DFT results

a dielectric-dependent hybrid with spin–orbit coupling run on BiScO3/CaSnO3 heterojunction, pseudomorphic on Sr0.5Pb0.5TiO3(001) (remark: this method failed a lab check: barrier for electrons) finished: conduction band lineup (CaSnO3 measured from BiScO3) = -0.196 eV